Compound & Symmetry & Method & Result \\
\hline
orthorhombic ordered Cs0.5Rb0.5K0.75Na0.25S & Fmm2 & AM05 & atomic volume 34.2 A^3/atom \\
rhombohedral B6Ge & R-3m & PET-OMat-S (machine-learned potential) & elastic stiffness constant C44 80.85 GPa; Hill-averaged Poisson ratio 0.227; polycrystalline longitudinal sound velocity 9.119 km/s; isotropic aggregate VS 5.421 km/s; Debye temperature from elastic constants 843.3 K \\
monoclinic MgCdZnSe3 & Cm & PET-OMAD-S (machine-learned potential) & frequency of the lowest Γ-point optical mode (negative values denote imaginary frequencies) 47.77 cm⁻¹; average lattice thermal conductivity at 300 K 5.423 W/(m·K); κl,avg (300 K, no isotope scattering) 5.565 W/(m·K) \\
cubic Mg3Co4Si4 & I-43m & HSE & density of states within about 0.4 eV of the Fermi energy 0.291 states/eV per atom \\